With DFT (PBEsol), we obtain for Mn replacing In (MnIn) in cubic InP (F-43m) (-1 charge state with 5 unpaired e⁻) a Mn-P bond length (4 nearest P atoms) of 2.40 angstrom and a radial force constant k_r between Mn and each of its 4 nearest P neighbours of 4.6 eV/Å².